DFT results

[r²SCAN+rVV10] one Sn atom on free-standing monolayer 1H-MoS2 with a vacancy of one Mo and three of its S neighbours (cut from the upper face) (remark: not checked against measurements; leaving the opening costs more): permeation barrier through the sheet from the upper side, relative to the adsorption site where the atom lands = 0.47 eV, permeation barrier through the sheet from the lower side, relative to the adsorption site where the atom lands = 0.71 eV
[rev-vdW-DF2 on r²SCAN+rVV10 geometries] one W atom on free-standing monolayer 1H-WSe2 with O in place of one Se of the upper face (remark: not checked against measurements; the top is a crossing of two electronic states; a trap on the path costs more to leave; from below, a trap on the path costs more to leave; assumes that the spin changes freely): permeation barrier through the sheet from the upper side, relative to the adsorption site where the atom lands = 1.65 eV
[r²SCAN+rVV10] single In atom on freestanding monolayer 1H-MoSe₂ with an O_Se substitutional defect in the upper face (remark: not checked against measurements): permeation barrier through the sheet from the upper side, relative to the adsorption site where the atom lands = 5.25 eV, permeation barrier through the sheet from the lower side, relative to the adsorption site where the atom lands = 4.71 eV
[r²SCAN+rVV10] single Al atom on freestanding monolayer 1H-MoSe₂ with one Mo and its six coordinating Se atoms removed (remark: not checked against measurements; the empty opening is metastable; the atom falls into the opening, which then holds it; leaving the opening costs more): activation energy for penetration of the sheet from the site where it lands = 0.00 eV
[RPBE on r²SCAN+rVV10 geometries] one Ru atom on free-standing pristine monolayer WSe₂ in the 1H phase, under 6% biaxial tension (remark: not checked against measurements; a trap on the path costs more to leave): activation energy for penetration of the sheet from the site where it lands = 0.12 eV
[HSE06+rVV10 on r²SCAN+rVV10 geometries] K (single atom) / free-standing pristine 1L 1H-MoTe₂ (remark: not checked against measurements): activation energy for penetration of the sheet from the site where it lands = 5.15 eV
[rev-vdW-DF2 on r²SCAN+rVV10 geometries] one Cr atom on free-standing graphene with a four-atom hole (one C and its three neighbours) whose 6 rim atoms each carry one H (remark: not checked against measurements; a lower path may be missing; may not be converged; leaving the opening costs more): activation energy for penetration of the sheet from the site where it lands = 0.33 eV
[RPBE on r²SCAN+rVV10 geometries] Sn (single atom) / free-standing pristine 1L 1H-MoSe₂ (remark: not checked against measurements; assumes that the spin changes freely): activation energy for penetration of the sheet from the site where it lands = 4.61 eV
[rev-vdW-DF2 on r²SCAN+rVV10 geometries] single Zn atom on freestanding 1H-MoS₂ monolayer with an S divacancy formed by removing the top and bottom S atoms of one column (remark: not checked against measurements; assumes that the spin changes freely): activation energy for penetration of the sheet from the site where it lands = 2.77 eV
[r²SCAN+rVV10] Al (single atom) / free-standing pristine 1L 1H-MoTe₂ (remark: not checked against measurements; a trap on the path costs more to leave): activation energy for penetration of the sheet from the site where it lands = 1.46 eV
[HSE06+rVV10 on r²SCAN+rVV10 geometries] single Ta atom on freestanding monolayer 1H-MoS₂ with one Mo and its six coordinating S atoms removed (remark: not checked against measurements; the empty opening is metastable; leaving the opening costs more): activation energy for penetration of the sheet from the site where it lands = 0.57 eV
[HSE06+rVV10 on r²SCAN+rVV10 geometries] single Mo atom on freestanding 1H-WSe₂ monolayer with one Se vacancy in the top Se layer (remark: not checked against measurements; the top is a crossing of two electronic states; from below, a trap on the path costs more to leave): permeation barrier through the sheet from the upper side, relative to the adsorption site where the atom lands = 3.90 eV, permeation barrier through the sheet from the lower side, relative to the adsorption site where the atom lands = 1.06 eV